{"formula": "anti-ThCr2Si2-type Gd2BiO2", "case": "-1% biaxial strain in the (001) plane", "xc": "DFT (PBEsol)", "min. optical phonon freq. at Γ (imag. as negative) [cm^-1]": 59.71}
{"formula": "C4 Mo2 Si1 Zr1", "sg": "P3m1", "case": "-0.5% biaxial strain in the (10-10) plane", "xc": "HSE06 hybrid DFT", "average DOS within approximately ±0.2 eV of the Fermi level [states/eV per atom]": 0.244, "energy relative to the unstrained structure [meV/atom]": 0.515, "mean in-plane stress (negative in compression) [GPa]": -1.337}
{"formula": "Cu1 Sn1 Sr1", "sg": "P6_3/mmc", "xc": "M06-SX", "theoretical band-gap energy [eV]": 0.0}
{"formula": "Rh2 Sc3 Zn1", "sg": "P4/mmm", "xc": "HSE06 hybrid DFT", "average volume per atom [Å3/atom]": 17}
{"formula": "MgYAuCu", "sg": "F-43m", "xc": "r2SCAN meta-GGA", "average DOS within approximately ±0.2 eV of the Fermi level [states/eV per atom]": 0.596, "mean Fermi velocity ⟨vF⟩ [10⁵ m/s]": 6.122, "ħω_p (directional average) [eV]": 5.880, "direction-averaged resistivity scaling figure of merit (ρ0λ) [10⁻¹⁶ Ω m²]": 9.988}
{"formula": "Li2AuGe", "sg": "F-43m", "xc": "DFT (PBEsol)", "electron-phonon mass enhancement parameter λ": 0.479, "electron MFP at 300 K [nm]": 9.276}
{"formula": "chalcopyrite-type ZnSnSb2", "case": "-2% uniaxial strain along [110]", "xc": "r2SCAN meta-GGA", "remark": "without LO-TO splitting", "highest-frequency Γ mode without LO–TO splitting [cm^-1]": 204}
{"formula": "ordered Hf1.5Ti0.5Pd", "sg": "P4mm", "case": "-0.8% biaxial strain in the (001) plane", "xc": "r2SCAN meta-GGA", "min. optical phonon freq. at Γ (imag. as negative) [cm^-1]": 62.26}
{"formula": "Er2 O2 S1", "sg": "P-3m1", "xc": "r2SCAN meta-GGA", "theoretical band-gap energy [eV]": 1.9}
{"formula": "AlPbO3", "sg": "P-31m", "case": "-0.5% uniaxial strain along [11-20]", "xc": "r2SCAN meta-GGA", "average volume per atom [Å3/atom]": 15}
{"formula": "Al1 B4 P4 Sb1", "sg": "Imm2", "xc": "r2SCAN meta-GGA", "ΔHf [eV per atom]": -0.2}
{"formula": "rhombohedral Sb", "sg": "R-3m", "measured": "Sb (amorphous): band gap = 0.1 eV", "xc": "HSE06+D3(BJ)", "theoretical band-gap energy [eV]": 0.0}